Q: What does r²SCAN+rVV10+SOC give for a Zr-for-Ti substitution (next to 6 N) in Ti5Al2CN2 (#166) (substituted fraction x = 1/20)?
A: The density of states within about 0.4 eV of the Fermi level is 0.427 states/eV per atom.

Task: estimate the PBEsol result for Ba2N2F (#15).
Answer: lowest optical phonon at the zone centre (negative if imaginary) 66.63 cm⁻¹

Task: estimate the r2SCAN result for the (001) facet of NbSn (#63) (11.1 Å thick layer).
Answer: work function 3.68 eV

Task: estimate the HSE06 result for Pb2ZrSnO6 (#146).
Answer: elastic Debye temperature 390.1 K

Task: estimate the PBEsol result for a Ti-for-Sc substitution in ScIn2AlN4 (#38) (substituted fraction x = 1/4).
Answer: substitution energy 0.64 eV

Q: What does HSE06 give for the (100) facet of Pd8Au (#139) (16.5 Å thick layer)?
A: The work function is 4.78 eV.

Task: estimate the r2SCAN result for the (110) facet of Sr4Mg3Ag (#123) (14.3 Å thick layer).
Answer: density of states within about 0.2 eV of the Fermi level 0.839 states/eV per atom

Q: What does r2SCAN give for the (100) surface of W4Mo (I4/m) (10.6 Å film)?
A: The surface energy is 3.90 J/m2.

Task: estimate the HSEsol result for Hf3PdNi2Al3 (#189).
Answer: density of states within about 0.4 eV of the Fermi level 0.289 states/eV per atom

Q: What does r²SCAN+rVV10 give for the (100) surface of W2CoPt (I4/mmm) (5.6 Å film)?
A: The surface energy is 3.77 J/m2.

Q: What does MS1 give for VNi5 (C2/m) (remark: doubtful: it includes the strain energy of another functional's geometry)?
A: The energy of formation is -0.13 eV/atom.

Task: estimate the LDA result for the neutral Ti vacancy in titanium ditelluride (TiTe2) (#166) (36-atom simulation cell).
Answer: density of states within about 0.4 eV of the Fermi level 0.530 states/eV per atom

Task: estimate the r²SCAN+rVV10 result for a Sn-for-Sb substitution (site 2 of 4) in In3Al2PSb4 (#160) (substituted fraction x = 1/16).
Answer: substitution energy 0.82 eV

Task: estimate the PBEsol result for a (10-10) film of ScZr8 (t_film ≈ 7 Å, surface ∥ parent {11-20}_hex, Ti replacing the outermost Zr).
Answer: density of states within about 0.2 eV of the Fermi level 1.605 states/eV per atom, spin polarisation near the Fermi level 13.95 % and largest spin moment on one atom 1.119 μB

Task: estimate the HSE06 result for In substituting for Zn in LaAu2Zn2 (I4/mmm) (1 in 10).
Answer: density of states within about 0.4 eV of the Fermi level 0.454 states/eV per atom

Task: estimate the TM result for a (001) film of Mg3PdIn (ca. 9 Å thick, in the ordered crystal's own setting, outermost In sites occupied by Tl) (remark: doubtful).
Answer: work function 3.93 eV

Task: estimate the PBEsol result for a (001) film of Sc5Si2Te2 (thickness t ≈ 11 Å (ordered-cell indices)).
Answer: density of states within about 0.2 eV of the Fermi level 1.028 states/eV per atom

Task: estimate the PBEsol result for the (100) facet of SrAu2SiSe4 (#23) (16.4 Å thick layer).
Answer: surface energy 0.46 J/m2

Task: estimate the r2SCAN result for a B-for-Zn substitution (site 2 of 2) in CdHgZn2Te4 (#160) (substituted fraction x = 1/8).
Answer: lattice constant a 4.457 Å, lattice constant c 43.86 Å, mean distance from the doped site to its 4 nearest neighbours 2.433 Å and change in volume per atom -1.463 %

Task: estimate the LDA result for SbAlTe3 (#11).
Answer: theoretical band gap 0.00 eV

Task: estimate the r2SCAN result for MgCoO3 (#148).
Answer: net moment 0.20 μB/atom

Task: estimate the DD-RSH-CAM result for Rb3ScBr6 (#148).
Answer: theoretical widest gap near the Fermi level 7.060 eV and theoretical gap between filled and empty levels 7.060 eV

Task: estimate the MS-PBEl result for the (010) facet of GaAl3N2P2 (#8) (6.9 Å thick layer).
Answer: electron affinity 3.35 eV

Q: What does r2SCAN give for the (11-20) surface of CdInSbSe (R3m) (6.7 Å film)?
A: The ionization energy is 5.27 eV.